Calculated properties

Q: What does PET-OMat-S (machine-learned potential) give for FeMnPdRh in I-4m2, #119 (remark: doubtful: it relaxed to a cell whose proportions differ from the given one's by over 8%)?
A: The lowest Γ-point phonon frequency excluding acoustic modes (imaginary reported as negative) is 113.6 1/cm.

Task: estimate the HSE06 hybrid DFT result for HgSe4Zn3 in P-4m2, #115.
Answer: electron effective mass m* 0.10 mₑ

Q: What does PET-OMAD-S (machine-learned potential) give for MgTaRuCu in P42/mmc?
A: The V/N is 14.8 A^3/atom.

Q: What does r2SCAN meta-GGA give for AgNi4PdSn8 in C2/m, #12 (-3% equibiaxial strain in (001), other strain components zero)?
A: The ⟨d_NN⟩ is 2.567 angstrom, the shortest bond length from Ag to its first coordination sphere is 2.560 angstrom and the first-shell Ag bond distance (max.) is 2.819 angstrom.

Task: estimate the DFT-LDA result for Al3CuNiPdZr3 in P-6, #174.
Answer: computed bandgap 0.00 eV

Q: What does BEEF-vdW give for AuBr2ClK2Rb2 in P2/m, #10 (+3.6% equibiaxial strain in (001), other strain components zero)?
A: The energy difference ΔE with respect to the unstrained lattice is 7.953 meV atom⁻¹ and the mean in-plane stress σ_∥ (positive = tensile) is 0.860 GPa.

Q: What does DFT (PBEsol) give for Au3Sn in Fm-3m, #225?
A: The density of states N(E) averaged over approximately E_F ± 0.2 eV is 0.203 states/eV per atom, the average Fermi velocity is 11.32 10⁵ m/s, the elastic stiffness constant C11 is 115.7 GPa, the elastic stiffness constant C12 is 128.4 GPa and the elastic stiffness constant C44 is 23.64 GPa.

Task: estimate the r2SCAN meta-GGA result for CaCl6Hf in R-3, #148.
Answer: isotropic shear modulus μ (Hill approximation) 13.32 GPa, E_Hill 32.46 GPa, elastic stiffness constant C11 34.10 GPa, elastic stiffness constant C12 5.12 GPa and elastic stiffness constant C13 14.55 GPa

Q: What does DFT (PBEsol) give for Mn4Al4Si3Ge in I4mm (spins ferromagnetic)?
A: The net magnetization is 0.53 μ_B/atom.

Task: estimate the r2SCAN+rVV10 result for AlCl6Co in C2/c, #15.
Answer: ρ 2.972 g/cm3, ⟨d_NN⟩ 2.269 angstrom, unit-cell parameter a 11.59 angstrom, unit-cell parameter b 10.06 angstrom, c-axis lattice parameter 5.811 angstrom and conventional unit cell angle β 100.1 deg

Experimentally, ZnSe (zincblende, F-43m) has a band gap of 2.7 eV (298 K).
Task: estimate the HSE06 hybrid DFT result for ZnSe (zinc selenide) in P63/mmc, #194.
Answer: computed bandgap 1.05 eV

Task: estimate the r2SCAN+SOC result for KNp2Te6 in Immm, #71 (biaxially strained by +1% in the (001) plane).
Answer: density of states N(E) averaged over approximately E_F ± 0.2 eV 0.583 states/eV per atom and max. abs. orbital moment on a single atom 1.468 Bohr magnetons